{"formula": "Si", "case": "interstitial C neighboring Sb on a lattice site (C_{i}–Sb_{Si}), charge 0, Cs symmetry, local vibrational mode: the 2nd highest of 3, mainly a stretch of Si-C", "xc": "PBEsol at r2SCAN's lattice", "ω_harm (64-site cell, 1 k-point) [cm-1]": 848}
{"formula": "(0001) surface of β-Si3N4 bearing 6.0 NH2 and 6.0 NH per square nanometer", "case": "band of the antisymmetric Mo-C stretch of C bonded to Mo and O (mixed with the skeletal bend at C bonded to Mo and O; 2 modes per cell) at the reacting site after the step Mo(CO)6 → Mo(CO)5* + CO, in-plane cell area of 1.5 nm²", "xc": "r2SCAN+rVV10", "remark": "such values missed their lab check in r2SCAN+rVV10; the product may have lower forms", "intensity-weighted band centre (harmonic) [cm-1]": 411, "harmonic freq. (deuterated, H → D) [cm-1]": 411}
{"formula": "alpha-quartz SiO2", "sg": "P3221", "case": "C on Si's site next to Mg on Si's site, charge -2, C1 symmetry, local vibrational mode: the 2nd highest of 4, mostly of atoms other than the defect's C, in a phonon gap", "xc": "RPBE at r2SCAN's lattice", "remark": "its lab check passed, but had no case like this", "harmonic frequency ω [cm-1]": 942}
{"formula": "GaN", "case": "interstitial H neighboring interstitial H (H_{i}–H_{i}), charge 0, C3v symmetry, local vibrational mode: the 3rd highest of 3, mainly a rattling of the whole H2 molecule", "xc": "r²SCAN", "harmonic frequency ω [cm-1]": 903}
{"formula": "bare α-Al2O3(0001)", "case": "band of the rock of CH3 bonded to Si (the highest in wavenumber of 3 such; 3 modes per cell) at the reacting site after the step SiMe3(NMe2) → SiMe3* + NMe2*, 1.4 nm² cell", "xc": "PBEsol", "remark": "such values missed their lab check in r2SCAN+rVV10; the product may have lower forms", "intensity-weighted band centre (harmonic) [cm-1]": 840}
{"formula": "4H-SiC", "case": "C self-interstitial neighboring substitutional Sc on the Si site (C_{i}–Sc_{Si}), 4H polytype, charge -2, Cs symmetry, local vibrational mode: the 2nd highest of 3, mainly a stretch of Si-C", "xc": "PBEsol at r2SCAN's lattice", "harmonic frequency ω [cm-1]": 1013}
{"formula": "hydroxylated monoclinic HfO2(-111) with terminal and bridging OH densities of 2.3 and 2.3 nm⁻² respectively", "case": "band of the antisymmetric Hf-O stretch of O bonded to four Hf (mixed with the skeletal bend at Hf bonded to two Cl and three O; skeletal bend at Hf bonded to six O; one mode per cell) at the reacting site before the step (O)2HfCl2* + H2O → (O)2HfCl(OH)* + HCl (earlier: HfCl4 binds at O-H and loses Cl as HCl, then the grafted group loses Cl as HCl to another O-H), in-plane cell area of 1.3 nm²", "xc": "PBEsol", "remark": "such values missed their lab check in r2SCAN+rVV10; less sure, as it couples to atoms that were held", "harmonic frequency ω [cm-1]": 550}